* PrAgAl2 in R-3m, (02-21) surface: r²SCAN adsorption energy of H2O by r2SCAN -0.91 eV, adsorption energy of NH3 by r2SCAN -0.95 eV, adsorption energy of H2O less that of NH3 by r2SCAN 0.033 eV
* (01-12) CuPt-type PdAg surface: r²SCAN adsorption energy of H2O by r2SCAN -0.33 eV, adsorption energy of NH3 by r2SCAN -0.70 eV, adsorption energy of H2O less that of NH3 by r2SCAN 0.374 eV
* (11-20) LiCu2Sn surface in P63/mmc: r²SCAN adsorption energy of H2O by r2SCAN -0.68 eV, adsorption energy of NH3 by r2SCAN -0.75 eV, adsorption energy of H2O less that of NH3 by r2SCAN 0.065 eV
* Ir2Ge3 in R-3c: r²SCAN adsorption energy of H2O by r2SCAN -0.50 eV
* Cu3O2 in R-3m, (11-20) surface: r²SCAN adsorption energy of H2O by r2SCAN -0.54 eV, adsorption energy of NH3 by r2SCAN -0.68 eV, adsorption energy of H2O less that of NH3 by r2SCAN 0.137 eV
* (010) MoAlB MAB phase surface: r²SCAN adsorption energy of H2O by r2SCAN -0.78 eV, adsorption energy of NH3 by r2SCAN -1.16 eV, adsorption energy of H2O less that of NH3 by r2SCAN 0.375 eV
* (210) SrAg9Zn2 surface in I41/amd: r²SCAN adsorption energy of H2O by r2SCAN -0.84 eV, adsorption energy of NH3 by r2SCAN -0.90 eV, adsorption energy of H2O less that of NH3 by r2SCAN 0.062 eV
* (20-1) TiTaMo surface in C2/m: r²SCAN adsorption energy of H2O by r2SCAN -0.83 eV, adsorption energy of NH3 by r2SCAN -1.01 eV, adsorption energy of H2O less that of NH3 by r2SCAN 0.183 eV
* (10-10) δ-WN surface, slab: large: r²SCAN adsorption energy of H2O by r2SCAN -0.69 eV, adsorption energy of NH3 by r2SCAN -1.04 eV, adsorption energy of H2O less that of NH3 by r2SCAN 0.35 eV
* (010) La11V4O26 surface in P-1: r²SCAN adsorption energy of H2O by r2SCAN -0.91 eV
* (111) ZnNiTe3O8 surface in C2, slab: large: r²SCAN adsorption energy of H2O by r2SCAN -0.91 eV
* (101) BaPd2Sb surface in Pnma, slab: large: r²SCAN adsorption energy of H2O by r2SCAN -0.82 eV, adsorption energy of NH3 by r2SCAN -0.68 eV, adsorption energy of H2O less that of NH3 by r2SCAN -0.14 eV
* Mg2Ir5SiB2 in P4/mbm, (110) surface: r²SCAN adsorption energy of H2O by r2SCAN -1.02 eV, adsorption energy of NH3 by r2SCAN -1.01 eV, adsorption energy of H2O less that of NH3 by r2SCAN -0.007 eV
* RuIr7 in Fm-3m, (111) surface: r²SCAN adsorption energy of H2O by r2SCAN -0.68 eV, adsorption energy of NH3 by r2SCAN -1.28 eV, adsorption energy of H2O less that of NH3 by r2SCAN 0.601 eV
* Mo2AlGe3 in P1: r²SCAN adsorption energy of H2O by r2SCAN -0.86 eV, adsorption energy of NH3 by r2SCAN -1.28 eV, adsorption energy of H2O less that of NH3 by r2SCAN 0.416 eV
* (001) Cu2NiO3 surface in Pmmn: r²SCAN adsorption energy of H2O by r2SCAN -0.75 eV, adsorption energy of NH3 by r2SCAN -1.04 eV, adsorption energy of H2O less that of NH3 by r2SCAN 0.288 eV
* (001) Cu7Ag2 surface in I4/mmm: r²SCAN adsorption energy of H2O by r2SCAN -0.25 eV, adsorption energy of NH3 by r2SCAN -0.36 eV, adsorption energy of H2O less that of NH3 by r2SCAN 0.113 eV
* (01-12) Ca3TeO6 surface in R-3: r²SCAN adsorption energy of H2O by r2SCAN -1.72 eV
* RuIr in P-6m2, (0001) surface: r²SCAN adsorption energy of H2O by r2SCAN -0.61 eV, adsorption energy of NH3 by r2SCAN -1.14 eV, adsorption energy of H2O less that of NH3 by r2SCAN 0.537 eV
* (111) W2C surface in Pbcn: r²SCAN adsorption energy of H2O by r2SCAN -1.27 eV, adsorption energy of NH3 by r2SCAN -1.60 eV, adsorption energy of H2O less that of NH3 by r2SCAN 0.333 eV
* (111) eta-carbide-type Ti4Cu2O surface: r²SCAN adsorption energy of H2O by r2SCAN -1.05 eV, adsorption energy of NH3 by r2SCAN -1.25 eV, adsorption energy of H2O less that of NH3 by r2SCAN 0.194 eV
* (110) L21 ScAg2In surface: r²SCAN adsorption energy of H2O by r2SCAN -1.10 eV, adsorption energy of NH3 by r2SCAN -1.33 eV, adsorption energy of H2O less that of NH3 by r2SCAN 0.228 eV
* (110) gamma′-Ni3Al surface, slab: large: r²SCAN adsorption energy of H2O by r2SCAN -0.63 eV, adsorption energy of NH3 by r2SCAN -1.08 eV, adsorption energy of H2O less that of NH3 by r2SCAN 0.45 eV
* (01-12) LaNiO3 surface in R-3c, slab: large: r²SCAN adsorption energy of H2O by r2SCAN -0.94 eV, adsorption energy of NH3 by r2SCAN -1.42 eV, adsorption energy of H2O less that of NH3 by r2SCAN 0.486 eV
* (001) SrRu2Ge2 surface in I4/mmm: r²SCAN adsorption energy of H2O by r2SCAN -0.81 eV, adsorption energy of NH3 by r2SCAN -0.68 eV, adsorption energy of H2O less that of NH3 by r2SCAN -0.123 eV
* (100) GaMoO2 surface in P2/c: r²SCAN adsorption energy of H2O by r2SCAN -0.18 eV, adsorption energy of NH3 by r2SCAN -0.46 eV, adsorption energy of H2O less that of NH3 by r2SCAN 0.275 eV
* (001) MnFe2Co3 surface in P4/mmm: r²SCAN adsorption energy of H2O by r2SCAN -0.58 eV, adsorption energy of NH3 by r2SCAN -0.82 eV, adsorption energy of H2O less that of NH3 by r2SCAN 0.249 eV
* (100) Co2PS3 surface in P21, slab: large: r²SCAN adsorption energy of H2O by r2SCAN -0.68 eV, adsorption energy of NH3 by r2SCAN -1.18 eV, adsorption energy of H2O less that of NH3 by r2SCAN 0.499 eV
* (100) Ru4ZnP2 surface in Pnma: r²SCAN adsorption energy of H2O by r2SCAN -0.39 eV, adsorption energy of NH3 by r2SCAN -0.87 eV, adsorption energy of H2O less that of NH3 by r2SCAN 0.48 eV
* (111) CuNi2O4 surface in Fd-3m, slab: large: r²SCAN adsorption energy of H2O by r2SCAN -1.27 eV, adsorption energy of NH3 by r2SCAN -1.80 eV, adsorption energy of H2O less that of NH3 by r2SCAN 0.53 eV
* (100) inverse perovskite Sc3InN surface: r²SCAN adsorption energy of H2O by r2SCAN -0.98 eV
* (110) ErMo2Al4 surface in I4/mmm: r²SCAN adsorption energy of H2O by r2SCAN -0.96 eV, adsorption energy of NH3 by r2SCAN -1.17 eV, adsorption energy of H2O less that of NH3 by r2SCAN 0.217 eV